formula  symmetry  system  method  minimum optical phonon frequency ω_min at the Γ point (imaginary modes negative) [cm⁻¹]
triclinic C₄H₁₂F₄O₂Se₂Sn₂  P1̄, No. 2  at 8 GPa  MACE-MPA-0+D3(BJ) (machine-learned potential)  65.01